When cubic Ag₂O (Pn-3m, cubic) (+0.8% (001) biaxial strain) is calculated with DFT (LDA), the lowest zone-center optical phonon frequency (negative if imaginary) is 29.80 1/cm.

We ran r2SCAN+D3(BJ) on Ca₂LuTaO₆ (P4/mmm, tetragonal) and found that its lowest zone-center optical phonon frequency (negative if imaginary) is -207.1 1/cm.

When InGaAlSb₃ (Imm2, orthorhombic) (under uniaxial strain of +0.5% in the [001] direction) is calculated with DFT-PBEsol, the lowest zone-center optical phonon frequency (negative if imaginary) is 41.06 1/cm.

We ran rigid-ion Morse (force field) on Sr₂ZrTiO₆ (P4/mmm, tetragonal) (under an applied pressure of 15 GPa) and found that its lowest zone-center optical phonon frequency (negative if imaginary) is -134.4 1/cm.

We ran rev-vdW-DF2 on h-BN (P63/mmc) (-2.4% uniaxial strain along [0001], other dimensions held) and found that its lowest zone-center optical phonon frequency (negative if imaginary) is 41.27 1/cm.

When tetragonal BaO2 (I4/mmm) (-1% uniaxial strain along [100]) is calculated with DFT-PBEsol, the lowest zone-center optical phonon frequency (negative if imaginary) is 166.1 1/cm, the one-third of the trace of the high-frequency dielectric tensor is 3.673 and the zero-frequency electronic refractive index (directional average) is 1.916. Experimentally, unstrained BaO2 (I4/mmm) has a refractive index of 1.85 (at 589 nm, greatest principal value).

We ran PET-OMat-S (machine-learned potential) on IrCuAl₂ (P4/mmm, tetragonal) and found that its lowest zone-center optical phonon frequency (negative if imaginary) is 111.8 1/cm.

When rutile TiO₂ (+3% biaxial strain in (100), no Poisson relaxation) is calculated with GFN1-xTB (tight binding), the lowest zone-center optical phonon frequency (negative if imaginary) is -220.5 1/cm.

We ran MACE-MPA-0 (machine-learned potential) on TiC₃O₈ (Cmmm, orthorhombic) (remark: doubtful: it relaxed to a cell whose proportions differ from the given one's by over 8%) and found that its lowest zone-center optical phonon frequency (negative if imaginary) is -686.7 1/cm.

When cubic perovskite BaZrO₃ is calculated with DFT-PBEsol, the lowest zone-center optical phonon frequency (negative if imaginary) is 88.74 1/cm, the one-third of the trace of the high-frequency dielectric tensor is 4.934, the zero-frequency electronic refractive index (directional average) is 2.221 and the birefringence (n_e − n_o) is 0.000. Measurements on it find an electronic permittivity of 4.

We ran PBE+D3(BJ) on Li5Cl4Br (I4/mmm) (at 16 GPa) and found that its lowest zone-center optical phonon frequency (negative if imaginary) is 81.82 1/cm.

We ran PET-OMat-S (machine-learned potential) on HfAg₃ (Pm-3m, cubic) and found that its lowest zone-center optical phonon frequency (negative if imaginary) is 66.45 1/cm.